First-principles data

When a two-dimensional structure of SnBrI (lattice fixed to that of PbBrI) is calculated with PBEsol, the average electron effective mass is 0.29 m₀.
When ordered Mg0.2Zn0.8S0.6Se0.4 (space group #160) (+1.2% [1-100] uniaxial strain) is calculated with PBE, the average electron effective mass is 0.15 m₀.
We ran r2SCAN on Ti2Si3C5 (space group #160) (+1.6% [1-100] uniaxial strain) and found that its average electron effective mass is 0.76 m₀.
We ran PBE on ZnHfO3 (space group #161) and found that its average electron effective mass is 0.39 m₀.
We ran GLLB-SC on cubic CsPbBr3 (space group Pm-3m) and found that its average electron effective mass is 0.24 m₀.
We ran RPBE on LiAgF2 (space group #166) (-1% [1-100] uniaxial strain) and found that its average electron effective mass is 1.06 m₀.
We ran PBE on LaScAl2O6 (space group #155) and found that its average electron effective mass is 2.13 m₀.
When Zn6SeTe5 (space group #156) (+2% [1-100] uniaxial strain, lateral dimensions fixed) is calculated with vdW-DF-cx, the average electron effective mass is 0.12 m₀.
We ran rev-vdW-DF2 on PbAl2Te4 (space group #97) and found that its average electron effective mass is 0.16 m₀.
We ran PBE on MgHg2Zn3Se6 (space group #157) and found that its average electron effective mass is 0.08 m₀.
When Zn2SnGeN4 (space group Pc) is calculated with PBEsol, the average electron effective mass is 0.11 m₀.
When GaB2N2P (space group #156) (10 GPa) is calculated with TASK, the average electron effective mass is 0.38 m₀.
We ran LDA on LaYAl2O6 (space group R32) and found that its average electron effective mass is 1.21 m₀.
When cubic perovskite silver tantalate is calculated with PBE, the average electron effective mass is 0.33 m₀.
When ordered Mg0.2Zn0.8S0.8Se0.2 (space group #160) (+1.5% [0001] uniaxial strain) is calculated with PBEsol (remark: doubtful: the cell isn't fully relaxed), the average electron effective mass is 0.15 m₀.
When H2PbCr2As2O10 (space group #12) is calculated with PBE, the average electron effective mass is 0.87 m₀.
We ran PBE on Ge3Zr2TiO9 (space group #38) (remark: doubtful) and found that its average electron effective mass is 0.64 m₀.
When InSc3O6 (space group #148) is calculated with PBE, the average electron effective mass is 0.55 m₀.
We ran PW91 on GeWO5 (space group #107) and found that its average electron effective mass is 1.22 m₀.
We ran PBE on H2NiSO5 (space group #15) (+2% [001] uniaxial strain) (remark: doubtful) and found that its average electron effective mass is 4.52 m₀.
We ran PBEsol on ordered ScIn0.5Ga0.5O3 (space group #187) and found that its average electron effective mass is 0.39 m₀.
We ran PBE on Ga2AsP (space group P21/m) (remark: doubtful) and found that its average electron effective mass is 0.18 m₀.
We ran r2SCAN on ordered Hf0.5Zr0.25Ti0.25O2 (space group #65) (remark: doubtful) and found that its average electron effective mass is 1.36 m₀.
We ran PBEsol on Ga5AlP4As2 (space group #156) (+1.6% [11-20] uniaxial strain) (remark: doubtful: the result may have an error that comes from the set-up or the analysis) and found that its average electron effective mass is 0.21 m₀.
When 2H-tungsten diselenide (space group #194) ([1-100]–[0001] shear strain: +1.5%) is calculated with PBE+D3(BJ) (remark: doubtful), the average electron effective mass is 0.45 m₀.
When ZnB2I8 (space group #164) is calculated with PBEsol+D3(BJ) (remark: doubtful), the average electron effective mass is 0.23 m₀.
When SrCdAsI (space group Pmm2) is calculated with PBEsol, the average electron effective mass is 0.20 m₀.
When Y2O2Te (space group I4/mmm) (+2% biaxial strain in the (001) plane, other dimensions held) is calculated with PBEsol, the average electron effective mass is 1.70 m₀.
When ilmenite cadmium metastannate (space group #148) ((0001)-plane biaxial strain: -0.5%) is calculated with PBEsol+D3, the average electron effective mass is 0.15 m₀.
We ran r2SCAN on TaNb2VO10 (space group #6) (1.5 GPa) (remark: doubtful) and found that its average electron effective mass is 2.61 m₀.
When In4BP5 (space group #8) ((001)-plane biaxial strain: +2%) is calculated with r2SCAN, the average electron effective mass is 0.30 m₀.
When ordered Mg0.5Zn0.5Al2O4 (space group #8) ((001)-plane biaxial strain: +0.75%) is calculated with r2SCAN, the average electron effective mass is 0.38 m₀.